Q: What does DFT (r2SCAN) give for an interstitial O atom adjacent to an interstitial N atom in diamond cubic elemental silicon (charge -1, Cs symmetry, local vibrational mode: the 3rd highest of 5, mainly a stretch of Si-N)?
A: The harmonic wavenumber is 789 cm-1, the harmonic wavenumber (64-site cell, one k-point) is 789 cm-1, the harmonic wavenumber (¹⁵N in place of ¹⁴N at the defect's N) is 769 cm-1 and the harmonic wavenumber (³⁰Si in place of ²⁸Si at a Si 1.75 Å from the defect's N) is 784 cm-1.